Task: estimate the DFT (r2SCAN) result for AgZrSnS4 (No. 74).
Answer: elastic stiffness C44 22.0 GPa, elastic stiffness C55 31.8 GPa and elastic stiffness C66 14.7 GPa

Task: estimate the DFT (r2SCAN) result for LaNiGeSi (No. 63).
Answer: elastic stiffness C44 80.3 GPa, elastic stiffness C55 58.8 GPa and elastic stiffness C66 74.9 GPa

Task: estimate the r2SCAN+rVV10 result for SnSb7 (No. 6).
Answer: elastic stiffness C11 90.1 GPa, elastic stiffness C12 19.6 GPa, elastic stiffness C13 18.3 GPa, elastic stiffness C22 90.2 GPa, elastic stiffness C23 34.1 GPa and elastic stiffness C33 52.1 GPa

Q: What does DFT (r2SCAN) give for Ba2ZnGe3 (No. 194)?
A: The elastic stiffness C11 is 87.1 GPa, the elastic stiffness C12 is 29.0 GPa, the elastic stiffness C13 is 29.1 GPa, the elastic stiffness C33 is 74.8 GPa and the elastic stiffness C44 is 36.0 GPa.

Q: What does r2SCAN+rVV10 give for BaAg2SiTe2Se2 (No. 5)?
A: The elastic stiffness C46 is -5.3 GPa.

Task: estimate the r2SCAN+rVV10 result for VBSe3 (R-3).
Answer: elastic stiffness C15 5.5 GPa

Q: What does DFT (r2SCAN) give for Ti2Ni2Ag (No. 127)?
A: The elastic stiffness C11 is 235 GPa, the elastic stiffness C12 is 108 GPa, the elastic stiffness C13 is 125 GPa, the elastic stiffness C33 is 213 GPa, the elastic stiffness C44 is 61.6 GPa and the elastic stiffness C66 is 79.9 GPa.

Task: estimate the DFT (r2SCAN) result for La2RuAgC (No. 123).
Answer: elastic stiffness C11 167 GPa, elastic stiffness C12 39.0 GPa, elastic stiffness C13 40.3 GPa, elastic stiffness C33 324 GPa, elastic stiffness C44 17.6 GPa and elastic stiffness C66 25.1 GPa

Task: estimate the DFT (r2SCAN) result for Y4CoSe2S (No. 10).
Answer: elastic stiffness C46 16.9 GPa

Q: What does DFT (r2SCAN) give for Ti2Ta2Nb3 (C2/m)?
A: The elastic stiffness C46 is -14.0 GPa.

Task: estimate the DFT (r2SCAN) result for Sc4AgS2 (No. 63).
Answer: elastic stiffness C44 34.2 GPa, elastic stiffness C55 49.1 GPa and elastic stiffness C66 75.2 GPa

Task: estimate the DFT (r2SCAN) result for Sc4Pd2CuAl (No. 166).
Answer: elastic stiffness C11 160 GPa, elastic stiffness C12 85.8 GPa, elastic stiffness C13 67.3 GPa, elastic stiffness C33 171 GPa, elastic stiffness C44 38.9 GPa and elastic stiffness C14 -8.1 GPa

Task: estimate the DFT (r2SCAN) result for TiMo11 (No. 65).
Answer: elastic stiffness C44 96.2 GPa, elastic stiffness C55 93.6 GPa and elastic stiffness C66 156 GPa

Task: estimate the DFT (r2SCAN) result for NaDyS2 (No. 166).
Answer: elastic stiffness C11 117 GPa, elastic stiffness C12 29.5 GPa, elastic stiffness C13 24.6 GPa, elastic stiffness C33 72.1 GPa, elastic stiffness C44 27.9 GPa and elastic stiffness C14 4.6 GPa

Task: estimate the r2SCAN+rVV10 result for AuGa5Te8 (No. 5).
Answer: elastic stiffness C11 68.0 GPa, elastic stiffness C12 29.3 GPa, elastic stiffness C13 13.0 GPa, elastic stiffness C22 56.3 GPa, elastic stiffness C23 28.9 GPa and elastic stiffness C33 68.6 GPa

Task: estimate the DFT (r2SCAN) result for BaYMg17 (No. 160).
Answer: elastic stiffness C11 72.3 GPa, elastic stiffness C12 20.8 GPa, elastic stiffness C13 16.4 GPa, elastic stiffness C33 78.0 GPa, elastic stiffness C44 24.2 GPa and elastic stiffness C14 -1.7 GPa

Task: estimate the DFT (r2SCAN) result for ScMgAu4Zn2 (R-3m).
Answer: elastic stiffness C11 164 GPa, elastic stiffness C12 94.7 GPa, elastic stiffness C13 88.6 GPa, elastic stiffness C33 162 GPa, elastic stiffness C44 20.5 GPa and elastic stiffness C14 -16.7 GPa

Q: What does DFT (r2SCAN) give for CuAu2F12 (No. 15)?
A: The elastic stiffness C11 is 81.4 GPa, the elastic stiffness C12 is 30.3 GPa, the elastic stiffness C13 is 22.3 GPa, the elastic stiffness C22 is 56.0 GPa, the elastic stiffness C23 is 17.5 GPa and the elastic stiffness C33 is 47.9 GPa.

Q: What does DFT (r2SCAN) give for KAlF4 (No. 11)?
A: The elastic stiffness C46 is 0.5 GPa.

Task: estimate the DFT (r2SCAN) result for Bi3GaO6 (No. 14).
Answer: elastic stiffness C11 207 GPa, elastic stiffness C12 107 GPa, elastic stiffness C13 104 GPa, elastic stiffness C22 218 GPa, elastic stiffness C23 101 GPa and elastic stiffness C33 210 GPa

Q: What does DFT (r2SCAN) give for MnFe2Zn6 (C2/m)?
A: The elastic stiffness C46 is -25.2 GPa.

Task: estimate the DFT (r2SCAN) result for Ba2ZnSn2 (No. 12).
Answer: elastic stiffness C46 -2.5 GPa

Task: estimate the DFT (r2SCAN) result for Ti3TaFe (No. 12).
Answer: elastic stiffness C44 55.5 GPa, elastic stiffness C55 67.1 GPa, elastic stiffness C66 40.6 GPa, elastic stiffness C15 -2.0 GPa, elastic stiffness C25 -8.0 GPa and elastic stiffness C35 16.7 GPa

Task: estimate the r2SCAN+rVV10 result for C5H8N4O3 (No. 4).
Answer: elastic stiffness C11 19.4 GPa, elastic stiffness C12 8.0 GPa, elastic stiffness C13 7.2 GPa, elastic stiffness C22 36.4 GPa, elastic stiffness C23 12.8 GPa and elastic stiffness C33 37.4 GPa

Task: estimate the DFT (r2SCAN) result for Na3Mg2SbO6 (No. 12).
Answer: elastic stiffness C44 56.8 GPa, elastic stiffness C55 58.4 GPa, elastic stiffness C66 91.9 GPa, elastic stiffness C15 3.5 GPa, elastic stiffness C25 -0.7 GPa and elastic stiffness C35 1.4 GPa

Task: estimate the r2SCAN+rVV10 result for TlCu2IBr2 (No. 11).
Answer: elastic stiffness C46 -0.1 GPa

Task: estimate the DFT (r2SCAN) result for VW3Mo2 (No. 65).
Answer: elastic stiffness C44 116 GPa, elastic stiffness C55 160 GPa and elastic stiffness C66 116 GPa

Task: estimate the DFT (r2SCAN) result for Fe4Co3 (No. 166).
Answer: elastic stiffness C11 362 GPa, elastic stiffness C12 128 GPa, elastic stiffness C13 96.8 GPa, elastic stiffness C33 400 GPa, elastic stiffness C44 90.6 GPa and elastic stiffness C14 31.7 GPa

Task: estimate the DFT (r2SCAN) result for V4CSe5 (No. 12).
Answer: elastic stiffness C44 43.9 GPa, elastic stiffness C55 27.2 GPa, elastic stiffness C66 32.7 GPa, elastic stiffness C15 -6.0 GPa, elastic stiffness C25 -7.6 GPa and elastic stiffness C35 -15.7 GPa

Q: What does DFT (r2SCAN) give for La2Al2Ge3 (No. 12)?
A: The elastic stiffness C44 is 47.4 GPa, the elastic stiffness C55 is 45.7 GPa, the elastic stiffness C66 is 42.1 GPa, the elastic stiffness C15 is -14.9 GPa, the elastic stiffness C25 is 2.1 GPa and the elastic stiffness C35 is 2.1 GPa.

Q: What does DFT (r2SCAN) give for CaMg9Pd3 (No. 12)?
A: The elastic stiffness C44 is 44.0 GPa, the elastic stiffness C55 is 16.4 GPa, the elastic stiffness C66 is 22.6 GPa, the elastic stiffness C15 is 2.4 GPa, the elastic stiffness C25 is -6.8 GPa and the elastic stiffness C35 is 0.2 GPa.

Q: What does DFT (r2SCAN) give for BiAu3O6 (No. 12)?
A: The elastic stiffness C44 is 34.8 GPa, the elastic stiffness C55 is 37.3 GPa, the elastic stiffness C66 is 56.0 GPa, the elastic stiffness C15 is 35.2 GPa, the elastic stiffness C25 is -7.4 GPa and the elastic stiffness C35 is 14.2 GPa.